Ba2ZnBiAs [P21/m], holes | r²SCAN with spin–orbit coupling (remark: The undoped crystal's own electrons and holes change the coefficient by 10 μV/K or more up to 10¹⁸ per cm³ at 600 K and up to 10¹⁹ at 900 K, and the second set's often at heavier doping and lower temperature too. Those values hang on the gap, and on giving electrons and holes the same relaxation time. r2SCAN usually makes a gap too narrow. HSE06 gives these bands a gap of 0.57 eV) | thermoelectric power (TEP) at 900 K with doping of 1e+18 per cubic centimetre: 100 μV K⁻¹ | thermoelectric power (TEP) at 900 K with doping of 1e+19 per cubic centimetre: 186 μV K⁻¹ | thermoelectric power (TEP) at 900 K with doping of 1e+20 per cubic centimetre: 139 μV K⁻¹
tetragonal copper(I) tetrathiophosphate [#121], mobile electrons | HSE06 with spin–orbit coupling | thermoelectric power (TEP) at 900 K with doping of 1e+18 per cubic centimetre: -681 μV K⁻¹ | thermoelectric power (TEP) at 900 K with doping of 1e+19 per cubic centimetre: -483 μV K⁻¹ | thermoelectric power (TEP) at 900 K with doping of 1e+20 per cubic centimetre: -292 μV K⁻¹ | thermoelectric power (TEP) at 900 K with doping of 1e+21 per cubic centimetre: -140 μV K⁻¹
cubic TaAg$_3$S$_4$ [#215], p-type carriers | r²SCAN with spin–orbit coupling | thermoelectric power (TEP) at 900 K with doping of 1e+18 per cubic centimetre: 740 μV K⁻¹ | thermoelectric power (TEP) at 900 K with doping of 1e+19 per cubic centimetre: 541 μV K⁻¹ | thermoelectric power (TEP) at 900 K with doping of 1e+20 per cubic centimetre: 345 μV K⁻¹ | thermoelectric power (TEP) at 900 K with doping of 1e+21 per cubic centimetre: 158 μV K⁻¹
C4H7InO5 [Cmcm], holes | r²SCAN with spin–orbit coupling | thermoelectric power (TEP) at 900 K with doping of 1e+18 per cubic centimetre: 784 μV K⁻¹ | thermoelectric power (TEP) at 900 K with doping of 1e+19 per cubic centimetre: 585 μV K⁻¹ | thermoelectric power (TEP) at 900 K with doping of 1e+20 per cubic centimetre: 387 μV K⁻¹ | thermoelectric power (TEP) at 900 K with doping of 1e+21 per cubic centimetre: 189 μV K⁻¹